| Formula | Symmetry | System | Theory | Volume [Å³/atom] |
|---|---|---|---|---|
| ordered Sn$_{0.375}$Si$_{0.625}$ | R3m | (0001) in-plane biaxial strain of +2.4% | DFT-LDA | 25.6 |
| BiNaS$_2$ | Fddd | - | MACE-MPA-0 (machine-learned potential) | 24.0 |
| Co$_3$Fe$_3$Mn$_2$ | Pmm2 | - | MEAM (force field) | 11.7 |
| GeNiRuSi | Pmn2$_1$ | - | MACE-MPA-0 (machine-learned potential) | 13.8 |
| CdFH | F$\bar{4}$3m | - | PET-MAD-S 1.6 (machine-learned potential) | 12.4 |
| HfSe$_4$Sn | Imma | - | MACE-MPA-0 (machine-learned potential) | 27.9 |
| HfS$_8$Sn$_2$Zr | P3m1 | - | PBE+D3(BJ) | 22.3 |
| BN$_3$Sc$_2$ | P6$_3$mc | - | SevenNet-l3i5 (machine-learned potential) | 11.8 |